crystal  case  method  remark  result
non-crystalline In-Ga oxide of metal composition In:Ga = 3:1  O atom (bonded to 3 In; 2.62 Å from the defect) at an O vacancy holding one H (charge +1; as H on metal; the missing O was bonded to 4 In; nearest metals In at 2.2 Å, In at 2.3 Å, In at 2.3 Å, In at 2.4 Å and In at 3.6 Å)  r²SCAN  not checked against measurements; a learned potential made the glass; without the cell's charged background, about 0.2 eV higher per unit of positive charge; with the core hole its sign may differ  initial-state O 1s binding-energy shift (relative to its element's mean in the defect-free film) -0.35 eV; initial-state O 1s binding-energy shift (relative to the same atom without the defect) 0.06 eV
amorphous InGaZnO4 (cooled at 3 K/ps)  O atom (neighbours Ga at 1.83 Å (which has 4 O), Zn at 2.11 Å (5 O), In at 2.24 Å (6 O), In at 2.33 Å (6 O)), defect-free, quenched sample 6  r²SCAN  not checked against measurements; a learned potential made the glass  initial-state O 1s binding-energy shift (relative to its element's mean in the defect-free film) -0.06 eV
non-crystalline In-Zn oxide of metal composition In:Zn = 2:1  O atom (bonded to 2 In and 2 Zn; 2.62 Å from the defect) at interstitial H (charge -1; as H on metal; nearest metals Zn at 1.9 Å, In at 2.0 Å, Zn at 2.1 Å, Zn at 2.8 Å and In at 3.3 Å)  r²SCAN  not checked against measurements; a learned potential made the glass; usually not the lowest form at this charge; without the cell's charged background, about 0.2 eV higher per unit of positive charge; with the core hole its sign may differ  initial-state O 1s binding-energy shift (relative to its element's mean in the defect-free film) 0.09 eV; initial-state O 1s binding-energy shift (relative to the same atom without the defect) -0.37 eV
amorphous In-Ga-Zn oxide (In:Ga:Zn = 1:1:4)  O atom (bonded to 1 In and 3 Zn; 3.06 Å from the defect) at an O vacancy with one H 4.2 Å away (charge -1; as H on metal; the missing O was bonded to 4 Zn; the metals nearest to the vacant site are Zn at 1.5 Å, Zn at 1.7 Å, In at 2.1 Å, Zn at 2.7 Å and Zn at 3.3 Å)  r²SCAN  not checked against measurements; a learned potential made the glass; it may ionize in a larger cell; metals trap two of the electrons, and in HSE06 such forms are almost never as stable as charge +1; without the cell's charged background, about 0.2 eV higher per unit of positive charge; with the core hole its sign may differ  initial-state O 1s binding-energy shift (relative to its element's mean in the defect-free film) -0.07 eV; initial-state O 1s binding-energy shift (relative to the same atom without the defect) 0.16 eV
amorphous In-Ga-Zn oxide (In:Ga:Zn = 2:1:2)  O atom (bonded to 1 In and 2 Ga; 3.81 Å from the defect) at interstitial H (charge +1; as a hydroxyl; nearest metals Ga at 2.5 Å, Ga at 2.5 Å, Zn at 2.6 Å, In at 2.7 Å and In at 2.7 Å)  r²SCAN  not checked against measurements; a learned potential made the glass; includes a lasting rearrangement of the glass; without the cell's charged background, about 0.2 eV higher per unit of positive charge; with the core hole its sign may differ  initial-state O 1s binding-energy shift (relative to its element's mean in the defect-free film) 0.13 eV; initial-state O 1s binding-energy shift (relative to the same atom without the defect) -0.29 eV
amorphous In-Ga-Zn oxide (In:Ga:Zn = 3:1:1)  O atom (bonded to 2 In, 1 Ga and 1 Zn; 3.23 Å from the defect) at an O vacancy with one H 2.9 Å away (charge -1; as H on metal; the missing O was bonded to 2 In, 1 Ga and 1 Zn; the metals nearest to the vacant site are Ga at 1.4 Å, In at 2.0 Å, In at 2.2 Å, Zn at 2.4 Å and Ga at 3.2 Å)  r²SCAN  not checked against measurements; a learned potential made the glass; the structure isn't a minimum in HSE06; it may ionize in a larger cell; metals trap two of the electrons, and in HSE06 such forms are almost never as stable as charge +1; without the cell's charged background, about 0.2 eV higher per unit of positive charge; with the core hole its sign may differ  initial-state O 1s binding-energy shift (relative to its element's mean in the defect-free film) -0.01 eV; initial-state O 1s binding-energy shift (relative to the same atom without the defect) 0.07 eV
non-crystalline Ga-Zn oxide of metal composition Ga:Zn = 1:1  O atom (bonded to 1 Ga and 2 Zn; 3.46 Å from the defect) at interstitial H (charge -1; as H on metal; nearest metals Ga at 1.5 Å, Zn at 2.8 Å, Zn at 2.9 Å, Ga at 3.1 Å and Ga at 3.2 Å)  r²SCAN  not checked against measurements; a learned potential made the glass; usually not the lowest form at this charge; without the cell's charged background, about 0.2 eV higher per unit of positive charge; with the core hole its sign may differ  initial-state O 1s binding-energy shift (relative to its element's mean in the defect-free film) -0.46 eV; initial-state O 1s binding-energy shift (relative to the same atom without the defect) -0.39 eV
amorphous In-Ga oxide (In:Ga = 1:5)  O atom (bonded to 3 In and 1 Ga; to 2 In and 1 Ga without the defect; 3.22 Å from the defect) at an O vacancy (charge +2; the missing O was bonded to 1 In and 2 Ga; nearest metals In at 2.3 Å, Ga at 2.5 Å, Ga at 2.9 Å, Ga at 3.1 Å and Ga at 3.3 Å)  r²SCAN  not checked against measurements; a learned potential made the glass; includes a lasting rearrangement of the glass; without the cell's charged background, about 0.2 eV higher per unit of positive charge; with the core hole its sign may differ  initial-state O 1s binding-energy shift (relative to its element's mean in the defect-free film) -0.07 eV; initial-state O 1s binding-energy shift (relative to the same atom without the defect) 0.20 eV
Ga2O3 with an amorphous structure  O atom (bonded to 3 Ga; 3.53 Å from the defect) at interstitial H (charge +1; as a hydroxyl; nearest metals Ga at 2.4 Å, Ga at 2.7 Å, Ga at 3.1 Å, Ga at 3.3 Å and Ga at 3.3 Å)  r²SCAN  not checked against measurements; a learned potential made the glass; without the cell's charged background, about 0.2 eV higher per unit of positive charge; with the core hole its sign may differ  initial-state O 1s binding-energy shift (relative to its element's mean in the defect-free film) 0.27 eV; initial-state O 1s binding-energy shift (relative to the same atom without the defect) 0.16 eV
In2O3 with an amorphous structure  O atom (bonded to 3 In; 3.08 Å from the defect) at two interstitial H from a split H2 (charge 0; as one H on metal and a hydroxyl; the metals nearest to either H are In at 1.7 Å, In at 2.7 Å, In at 2.8 Å, In at 2.9 Å and In at 3.2 Å)  r²SCAN  not checked against measurements; a learned potential made the glass; includes a lasting rearrangement of the glass; with the core hole its sign may differ  initial-state O 1s binding-energy shift (relative to its element's mean in the defect-free film) -0.16 eV; initial-state O 1s binding-energy shift (relative to the same atom without the defect) 0.10 eV
a-In–Ga–Zn–O with cation ratio In:Ga:Zn = 3:2:1  O atom (bonded to 2 In, 1 Ga and 1 Zn; 2.72 Å from the defect) at interstitial H (charge -1; as H on metal; nearest metals In at 1.8 Å, In at 1.9 Å, Ga at 2.9 Å, Ga at 3.0 Å and Ga at 3.1 Å)  r²SCAN  not checked against measurements; a learned potential made the glass; usually not the lowest form at this charge; includes a lasting rearrangement of the glass; without the cell's charged background, about 0.2 eV higher per unit of positive charge; with the core hole its sign may differ  initial-state O 1s binding-energy shift (relative to its element's mean in the defect-free film) -0.01 eV; initial-state O 1s binding-energy shift (relative to the same atom without the defect) 0.03 eV
a-In–Ga–Zn–O with cation ratio In:Ga:Zn = 2:3:1  O atom (bonded to 2 In, 1 Ga and 1 Zn; 3.35 Å from the defect) at interstitial H (charge +1; as a hydroxyl; nearest metals Zn at 2.5 Å, In at 2.7 Å, Zn at 2.7 Å, In at 2.8 Å and Ga at 3.1 Å)  r²SCAN  not checked against measurements; a learned potential made the glass; includes a lasting rearrangement of the glass; without the cell's charged background, about 0.2 eV higher per unit of positive charge; with the core hole its sign may differ  initial-state O 1s binding-energy shift (relative to its element's mean in the defect-free film) -0.22 eV; initial-state O 1s binding-energy shift (relative to the same atom without the defect) 0.33 eV
amorphous In-Ga-Zn oxide (In:Ga:Zn = 1:4:1)  O atom (neighbours Ga at 1.88 Å (which has 4 O), Zn at 1.95 Å (3 O), In at 2.16 Å (5 O); 2.08 Å from the defect) at an O vacancy holding one H (charge -1; as H on metal; the missing O was bonded to 1 In, 1 Ga and 1 Zn; nearest metals Ga at 1.7 Å, In at 2.0 Å, Zn at 2.2 Å, Ga at 3.2 Å and Ga at 3.7 Å)  r²SCAN  not checked against measurements; a learned potential made the glass; metals trap two of the electrons, and in HSE06 such forms are almost never as stable as charge +1; without the cell's charged background, about 0.2 eV higher per unit of positive charge; with the core hole its sign may differ  initial-state O 1s binding-energy shift (relative to its element's mean in the defect-free film) -0.31 eV; initial-state O 1s binding-energy shift (relative to the same atom without the defect) -0.88 eV
amorphous In-Zn oxide (In:Zn = 1:5)  O atom (bonded to 2 In and 2 Zn; 3.70 Å from the defect) at an O vacancy (charge +2; the missing O was bonded to 2 In and 2 Zn; nearest metals Zn at 2.3 Å, Zn at 2.4 Å, In at 2.4 Å, In at 2.7 Å and Zn at 2.9 Å)  r²SCAN  not checked against measurements; a learned potential made the glass; without the cell's charged background, about 0.2 eV higher per unit of positive charge; with the core hole its sign may differ  initial-state O 1s binding-energy shift (relative to its element's mean in the defect-free film) -0.22 eV; initial-state O 1s binding-energy shift (relative to the same atom without the defect) 0.11 eV
non-crystalline Ga-Zn oxide of metal composition Ga:Zn = 5:1  O atom (bonded to 3 Ga; 3.82 Å from the defect) at interstitial H (charge -1; as a hydroxyl; nearest metals Zn at 2.5 Å, Ga at 2.5 Å, Zn at 2.6 Å, Ga at 2.8 Å and Ga at 3.0 Å)  r²SCAN  not checked against measurements; a learned potential made the glass; metals trap two of the electrons; without the cell's charged background, about 0.2 eV higher per unit of positive charge; with the core hole its sign may differ  initial-state O 1s binding-energy shift (relative to its element's mean in the defect-free film) 0.39 eV; initial-state O 1s binding-energy shift (relative to the same atom without the defect) 0.10 eV
non-crystalline In-Ga oxide of metal composition In:Ga = 1:2  O atom (bonded to 2 In and 2 Ga; 3.37 Å from the defect) at interstitial H (charge +1; as a hydroxyl; nearest metals Ga at 2.3 Å, In at 2.6 Å, In at 2.6 Å, Ga at 2.7 Å and Ga at 2.7 Å)  r²SCAN  not checked against measurements; a learned potential made the glass; without the cell's charged background, about 0.2 eV higher per unit of positive charge; with the core hole its sign may differ  initial-state O 1s binding-energy shift (relative to its element's mean in the defect-free film) 0.35 eV; initial-state O 1s binding-energy shift (relative to the same atom without the defect) -0.04 eV
amorphous In-Ga-Zn oxide (In:Ga:Zn = 1:3:2)  O atom (bonded to 1 In and 2 Zn; 2.84 Å from the defect) at an O vacancy holding one H (charge +1; as H on metal; the missing O was bonded to 2 In, 1 Ga and 1 Zn; nearest metals In at 2.0 Å, Zn at 2.1 Å, In at 2.4 Å, Ga at 3.0 Å and Ga at 3.3 Å)  r²SCAN  not checked against measurements; a learned potential made the glass; without the cell's charged background, about 0.2 eV higher per unit of positive charge; with the core hole its sign may differ  initial-state O 1s binding-energy shift (relative to its element's mean in the defect-free film) -0.26 eV; initial-state O 1s binding-energy shift (relative to the same atom without the defect) -0.02 eV
amorphous In-Ga-Zn oxide (In:Ga:Zn = 3:1:2)  O atom (bonded to 3 Ga; 3.16 Å from the defect) at an O vacancy with one H 3.6 Å away (charge -1; as H on metal; the missing O was bonded to 3 In and 1 Ga; the metals nearest to the vacant site are Zn at 1.5 Å, Ga at 1.6 Å, In at 2.5 Å, Zn at 2.8 Å and Zn at 3.5 Å)  r²SCAN  not checked against measurements; a learned potential made the glass; it may ionize in a larger cell; metals trap two of the electrons, and in HSE06 such forms are almost never as stable as charge +1; without the cell's charged background, about 0.2 eV higher per unit of positive charge; with the core hole its sign may differ  initial-state O 1s binding-energy shift (relative to its element's mean in the defect-free film) 0.47 eV; initial-state O 1s binding-energy shift (relative to the same atom without the defect) -0.46 eV
amorphous In-Ga-Zn oxide (In:Ga:Zn = 4:1:1)  O atom (bonded to 2 In and 1 Ga; 2.30 Å from the defect) at interstitial H (charge +1; as a hydroxyl; nearest metals Ga at 2.3 Å, Ga at 2.6 Å, In at 2.7 Å, Zn at 3.2 Å and In at 3.2 Å)  r²SCAN  not checked against measurements; a learned potential made the glass; without the cell's charged background, about 0.2 eV higher per unit of positive charge; with the core hole its sign may differ  initial-state O 1s binding-energy shift (relative to its element's mean in the defect-free film) -0.14 eV; initial-state O 1s binding-energy shift (relative to the same atom without the defect) 0.10 eV
non-crystalline In-Ga oxide of metal composition In:Ga = 2:1  O atom (bonded to 2 In and 2 Ga; to 3 In and 2 Ga without the defect; 2.85 Å from the defect) at interstitial H (charge -1; as a hydroxyl; nearest metals Ga at 2.6 Å, In at 2.7 Å, In at 2.7 Å, In at 2.8 Å and Ga at 3.0 Å)  r²SCAN  not checked against measurements; a learned potential made the glass; it may ionize in a larger cell; metals trap two of the electrons, and in HSE06 such forms are almost never as stable as charge +1; without the cell's charged background, about 0.2 eV higher per unit of positive charge; with the core hole its sign may differ  initial-state O 1s binding-energy shift (relative to its element's mean in the defect-free film) 0.03 eV; initial-state O 1s binding-energy shift (relative to the same atom without the defect) -0.10 eV
a-In–Ga–Zn–O with cation ratio In:Ga:Zn = 2:1:1  O atom (bonded to 2 In, 1 Ga and 1 Zn; 3.00 Å from the defect) at an O vacancy holding two H (charge +2; as one H on metal and a hydroxyl; the missing O was bonded to 1 In, 2 Ga and 1 Zn; nearest metals Ga at 1.7 Å, Zn at 2.0 Å, In at 2.2 Å, Ga at 2.9 Å and In at 3.8 Å)  r²SCAN  not checked against measurements; a learned potential made the glass; without the cell's charged background, about 0.2 eV higher per unit of positive charge; with the core hole its sign may differ  initial-state O 1s binding-energy shift (relative to its element's mean in the defect-free film) 0.30 eV; initial-state O 1s binding-energy shift (relative to the same atom without the defect) 0.26 eV
non-crystalline In-Zn oxide of metal composition In:Zn = 5:1  O atom (bonded to 4 In; 3.66 Å from the defect) at interstitial H (charge -1; as H on metal; nearest metals Zn at 1.8 Å, In at 2.0 Å, In at 3.3 Å, In at 3.3 Å and In at 3.4 Å)  r²SCAN  not checked against measurements; a learned potential made the glass; usually not the lowest form at this charge; without the cell's charged background, about 0.2 eV higher per unit of positive charge; with the core hole its sign may differ  initial-state O 1s binding-energy shift (relative to its element's mean in the defect-free film) 0.27 eV; initial-state O 1s binding-energy shift (relative to the same atom without the defect) -0.05 eV
non-crystalline In-Ga oxide of metal composition In:Ga = 1:1  O atom (bonded to 2 In and 1 Ga; 2.86 Å from the defect) at an O vacancy holding one H (charge +1; as H on metal; the missing O was bonded to 2 In and 2 Ga; nearest metals Ga at 2.1 Å, In at 2.2 Å, Ga at 2.4 Å, In at 2.9 Å and In at 3.4 Å)  r²SCAN  not checked against measurements; a learned potential made the glass; the structure isn't a minimum in HSE06; without the cell's charged background, about 0.2 eV higher per unit of positive charge; with the core hole its sign may differ  initial-state O 1s binding-energy shift (relative to its element's mean in the defect-free film) -0.34 eV; initial-state O 1s binding-energy shift (relative to the same atom without the defect) 0.50 eV
amorphous Ga-Zn oxide (Ga:Zn = 2:1)  O atom (bonded to 3 Ga; 3.00 Å from the defect) at an O vacancy with two H 3.4 and 5.8 Å away (charge +2; as one H on metal and a hydroxyl; the missing O was bonded to 2 Ga and 1 Zn; the metals nearest to the vacant site are Ga at 1.7 Å, Ga at 2.0 Å, Zn at 2.2 Å, Ga at 3.3 Å and Zn at 3.4 Å)  r²SCAN  not checked against measurements; a learned potential made the glass; includes a lasting rearrangement of the glass; without the cell's charged background, about 0.2 eV higher per unit of positive charge; with the core hole its sign may differ  initial-state O 1s binding-energy shift (relative to its element's mean in the defect-free film) 0.55 eV; initial-state O 1s binding-energy shift (relative to the same atom without the defect) 0.13 eV